{"formula": "(H₃O)₂(NO₂)(NO₃)₃", "sg": "P1", "xc": "r2SCAN+rVV10", "calculated density [g/cc]": 1.73, "E_compound − E_competing phases [meV/atom]": 28, "cohesive energy [eV/atom]": 3.61}
{"formula": "orthorhombic LaInO₃", "xc": "DFT-r2SCAN", "elastic shear modulus [GPa]": 63, "tensile modulus [GPa]": 167}
{"formula": "Pr₃Os₄Ge₁₃", "sg": "Pm3̄n", "xc": "DFT-r2SCAN", "volume per atom [A^3/atom]": 19.2}
{"formula": "Tc₂Si", "sg": "I4/mmm", "xc": "DFT-r2SCAN", "elastic shear modulus [GPa]": 151, "tensile modulus [GPa]": 387}